Computed values

NH2 adsorbed on bare MgO(100), coverage 0.71 per nm², intact by rev-vdW-DF2//r2SCAN+rVV10 (remark: not checked against measurements) -> adsorption energy, defined as E(adsorbate/surface) − E(surface) − E(free adsorbate) -0.72 eV
gas-phase dissociative ionization e⁻ + AlMe(SiH3) → Al(SiH3)⁺ + CH3 + 2 e⁻ by CCSD(T)//ωB97X-D3(BJ) (remark: not checked against measurements) -> thermochemical threshold at 0 K 9.47 eV
clean m-HfO₂(1̄11), C atom (bonded to 3 H and C; one of 2 alike) of intact adsorbed ZnEt2, at a coverage of 0.76/nm² by PBEsol ΔSCF on r2SCAN+rVV10 geometries (remark: not checked against measurements) -> core-level C 1s binding-energy shift (relative to C bonded to 3 H and C in gaseous ZnEt2) -0.64 eV
a-SiO₂ with an OH site density of 4.1 sites/nm², reaction [C5H13O2Si]* + Ru(chd)(CO)3 → [C5H13O2Si]Ru(chd)(CO)2* + CO (Ru(chd)(CO)3 = tricarbonyl(1,3-cyclohexadiene)ruthenium) at a full inhibitor layer of trimethoxy(propyl)silane (bound by Si(nPr)(OMe)3 + H* → SiC5H13O2* + CH4O; 2.8 per nm²), less one molecule per cell,, lateral cell area: 1.45 nm² by r2SCAN+rVV10 (remark: an unconfirmed saddle; one patch of a glass that a learned potential made; the slab has a lower form) -> transition-state Ru–O distance (reacting atoms) 2.83 Å, transition-state Ru–C distance (reacting atoms) 2.95 Å
neutral Se atom interacting with a neutral W atom in vacuum, lowest electronic state found, unrestricted calculation by scalar-relativistic CCSD(T) (remark: unlike r2SCAN's) -> net number of unpaired electrons at 1.3 Å 2, net number of unpaired electrons at 1.4 Å 2, net number of unpaired electrons at 1.5 Å 2, net number of unpaired electrons at 1.6 Å 2, net number of unpaired electrons at 1.8 Å 2
first intermediate in the aqueous cleavage of the B-O bond of B(OH)2-OSi(OH)3 (a cluster model of borosilicate glass) by acid hydrolysis with H3O⁺, 1 further explicit water, etchant at 1 mol/L, associative path; at this point: adduct by ωB97M-V/SMD//B3LYP-D4 -> B–O(leaving group) Wiberg bond index 0.83, IAO charge on the central B atom 0.94 e, IAO charge q(O) of the leaving atom -0.90 e
zinc-blende SiGe (space group #216), S atom occupying a Si lattice site, ordered compound, not a random alloy, M_tot(q = +2) = 0 μB, M_tot(q = +1) = 1 μB by r²SCAN (remark: such energies were too low in their lab check) -> vertical PL energy, conduction band electron captured by the defect at q = +2 0.60 eV, vertical electron photoionization energy of the defect in charge state +1 0.66 eV, classical (Franck-Condon) emission energy for radiative hole capture at charge +1 0.11 eV, vertical excitation energy from the VBM to the defect level, initial charge state +2 0.17 eV
(101̄4) CoCl₂ surface, reaction Co* + 2 Cl* + NH3(g) → Co vacancy + CoCl2(NH3)(g) at a top Co atom (originally bonded to 5 Cl), lateral cell area of 1.49 nm² by RPBE//r2SCAN+rVV10 (remark: not checked against measurements) -> total reaction energy per atom removed -0.03 eV
reduced-density amorphous InGaZnO₄ (ρ = 5.53 g cm⁻³), In atom (bonded to 6 O; to 5 O without the defect; 2.54 Å from the defect) at interstitial H (charge -1; as a hydroxyl; nearest metals In at 2.5 Å, Ga at 2.6 Å, In at 2.8 Å, In at 2.8 Å and Zn at 2.9 Å) by r²SCAN (remark: not checked against measurements; a learned potential made the glass; it may ionize in a larger cell; metals trap two of the electrons, and in HSE06 such forms are almost never as stable as charge +1; without the cell's charged background, about 0.2 eV higher per unit of positive charge; with the core hole its sign may differ) -> initial-state In 1s core-level shift (CLS) from the mean In binding energy in the defect-free film 0.29 eV, initial-state indium 1s core-electron binding energy minus that of the same atom without the defect 0.25 eV
HfSiO4 (space group I41/amd), P on O's site by DD-RSH-CAM (remark: an unsure finite-size correction; this method missed its lab check) -> (+/5+) transition level above the valence band 3.97 eV, (+/5+) transition level below the conduction band 4.89 eV
W (space group Im-3m), Se on W's site by LAK + defect scattering theory (remark: spin-orbit coupling would change it) -> residual resistivity increase per at.% of defects, dilute limit 12.5 μΩ cm per at.%
N on O's site in amorphous In-Ga-Zn oxide (In:Ga:Zn = 2:3:1), at an O site originally bonded to Ga at 1.84 Å, Ga at 1.85 Å, In at 2.16 Å, Fermi level at the conduction band minimum, against ½N2 and ½O2 by HSE06 (remark: a learned potential made the glass; not checked against measurements, and a related check on crystals missed; one site in one model) -> formation energy at charge +1 6.47 eV, formation energy at charge -1 3.71 eV
single Zn adatom on H-terminated Si(111) (one H per surface Si atom) by transition-state theory on rev-vdW-DF2 (remark: the same calculation in r2SCAN+rVV10 missed its lab check on barriers; the prefactor is assumed, and may be tenfold off; only a scale, as the barrier is under 3 kT) -> adatom hop rate per path along the easy diffusion direction at 25 °C 4.9e+12 s⁻¹, adatom hop rate per path along the easy diffusion direction at 100 °C 6.5e+12 s⁻¹, adatom hop rate per path along the easy diffusion direction at 250 °C 9.5e+12 s⁻¹, adatom hop rate per path along the easy diffusion direction at 400 °C 1.3e+13 s⁻¹
gas-phase dissociative ionization e⁻ + WF5(OEt) → WF4(OEt)⁺ + F + 2 e⁻ by r2SCAN-D4//ωB97X-D3(BJ) (remark: not checked against measurements) -> thermochemical threshold at 0 K 12.77 eV
HZO (space group #65), As atom occupying an O lattice site, occupying the 4g lattice site, whose first shell has 1 hafnium and 2 zirconium atoms at 2.10 Å on average, with atoms taken from and returned to the pure elements by rev-vdW-DF2 with HSE06 band edges (remark: not checked against measurements) -> midgap formation energy 7.30 eV, most stable charge state with the Fermi level at midgap 3 e
Ca6Cu2Sn7 (space group C2/m), r2SCAN structure, axes b < c < a by PBEsol -> v_F (Fermi-surface average) 6.88 ×10⁵ m/s